At the PET-OMat-S (machine-learned potential) level, Bi3Sb [Fm-3m, No. 225] (remark: doubtful: the cell and its end members may not have kept one structure) shows a mixing enthalpy (reference states: Sb and Bi, both in space group Im-3m) of -4.482 meV per atom.
According to DFT-PBEsol, the (11-20) surface plane of C2WZr [P-6m2, No. 187] (6.1 Å film) has a mean nearest-neighbour (NN) spacing of 2.080 Å, a separation of the film's two opposite outermost atomic planes of 4.825 Å and a separation of the closest pair of atoms of 1.976 Å.
At the DFT (LDA) level, ordered Al0.5In0.3Ga0.2As [Pm, No. 6] shows an enthalpy of formation of -0.35 eV atom⁻¹.
At the DFT-r2SCAN level, a sheet of 1T-PtSe2 [P-3m1, No. 164] (1 layer) shows an E_vac − E_VBM of 5.96 eV.
At the DFT-PBEsol level, the (10-10) surface plane of Be2Mn [P63/mmc, No. 194] (7.1 Å film) (remark: doubtful) shows a γ_surf of 3.60 J/m^2.
At the DFT-PBE level, a Sn substitutional on Al in Al2LaO6Y [R32, No. 155] (1 in 8) shows a cell length a of 5.443 Å, a c lattice constant of 13.21 Å, an average bond length at the dopant site (6 nearest neighbors) of 2.165 Å and a relative change in volume per atom of 4.549 %.
At the DFT-r2SCAN level, the (110) surface plane of CuNiZn2 [Pmmm, No. 47] (4.2 Å film) shows a work function φ of 4.64 eV.
According to DFT-r2SCAN, ordered Mg0.5Zn0.5O [R3m, No. 160] has an enthalpy of formation of -2.23 eV atom⁻¹.
According to DFT-PBEsol, the (10-10) surface plane of wurtzite HgTe [P63mc, No. 186] (16.0 Å film) has an EA of 4.63 eV. Experimentally, HgTe (F-43m) has an electron affinity of 5.5 eV.
At the DFT (LDA) level, a Zn substitutional on Co in Co2NiSi6 [P-3m1, No. 164] (1 in 8) (remark: doubtful) shows a ΔE_sub of 3.10 eV.
At the revTPSS level, the (11-20) surface plane of GaMgO4Sc [R3m, No. 160] (8.3 Å film) shows an EA of 2.58 eV.
According to DFT-PBEsol, AlO3Sc [R3c, No. 161] (remark: doubtful) has an electron band mass of 2.75 m_0.
According to DFT-PBEsol, the (100) surface of SiGe [Imm2] (5.9 Å film, hydrogen-capped) has an EA of 3.30 eV.
At the DFT-PBEsol level, SnTi3 [Pm-3m, No. 221] shows a density of states within about 0.4 eV of the Fermi energy of 1.455 states/eV per atom.
At the SCAN level, the (001) surface plane of rock-salt FNa (6.9 Å film) (remark: doubtful: it includes the strain energy of another functional's geometry) shows a γ_surf of 0.40 J/m^2.
At the PET-OMAD-S (machine-learned potential) level, the (11-20) surface plane of NTa [P-6m2, No. 187] (8.7 Å film) shows a γ_surf of 3.04 J/m^2.
According to DFT-r2SCAN, a neutral N-on-C antisite in CN2Nb3 [Amm2, No. 38] (30-atom cell, from the pure elements) has a ΔEf of -2.23 eV.
According to DFT-PBE, a (11-20) film of CaAl2Si2 (about 8 Å thick, with Sr for the outermost Ca) has a calculated direct band gap of 0.593 eV.
At the DFT-PBE level, Ba3In2Sb4 [C2/m, No. 12] shows a V/N of 37.7 Å3/atom.
According to SevenNet-l3i5+D3(BJ) (machine-learned potential), LaNbO8ScTa [I-4, No. 82] has a C11 of 148.6 GPa, a C12 of 192.0 GPa, a C13 of 86.05 GPa, a C33 of 186.8 GPa, a C44 of 15.57 GPa and a largest normal-mode wavenumber at the simulation cell's Brillouin-zone center of 785.6 cm-1.
At the WC level, the (100) surface of Cd3SeTe2 [Imm2] (4.5 Å film) shows a calculated band gap Eg of 2.25 eV.
According to DFT-PBE, the (110) surface plane of CdNa2Si [F-43m, No. 216] (12.3 Å film) has a mean nearest-neighbour (NN) spacing of 2.911 Å, a separation of the film's two opposite outermost atomic planes of 14.32 Å and a separation of the closest pair of atoms of 2.693 Å.
At the DFT-PBE level, S substituting for N in Zr4C3N [R-3m] (1 in 4) shows a density of states within about 0.4 eV of the Fermi energy of 0.192 states/eV per atom.
According to DFT (LDA), a sheet of ordered Hf0.5Ti0.5AsBr [Pm, No. 6] (2 layers) (remark: doubtful) has an E_vac − E_VBM of 4.31 eV.